{"formula": "rhombohedral PbSiAs2", "sg": "R3m", "case": "2D form, 3 layers", "xc": "PBE+D3(BJ)", "calculated band gap [eV]": 0.00}
{"formula": "MnP-type NiGe", "case": "(010) surface, 6.9 Å film", "xc": "r2SCAN+rVV10", "remark": "doubtful: it includes the strain energy of another functional's geometry", "E_surf [J/m2]": 1.87}
{"formula": "orthorhombic La2Co3", "sg": "Cmce", "case": "(110) surface, 8.5 Å film", "xc": "DFT (PBEsol)", "electron work function [eV]": 3.06}
{"formula": "Na3AlGeSe", "sg": "Cc", "case": "neutral Al vacancy, 24-atom cell", "xc": "DFT-LDA", "remark": "doubtful", "total spin magnetic moment of the cell [Bohr magnetons]": 0.003, "largest local spin magnetic moment μ_spin [Bohr magnetons]": 0.001}
{"formula": "GaAlO3", "sg": "Cm", "xc": "DFT (PBEsol)", "mean Al–neighbor distance (4 nearest neighbors) [Å]": 1.844}
{"formula": "orthorhombic ZrTi2H3", "sg": "Ama2", "xc": "DFT (PBE)", "D(E) averaged from about 0.4 eV below to about 0.4 eV above EF [states/eV per atom]": 0.652}
{"formula": "monoclinic NiFe", "sg": "C2/m", "case": "(100) surface, 12.4 Å film", "xc": "DFT (PBE)", "E_surf [J/m2]": 1.95}
{"formula": "tetragonal Ga2AlPAs2", "sg": "I-4m2", "case": "(100) surface, 4.0 Å film", "xc": "revPBE+D3", "IP [eV]": 5.22}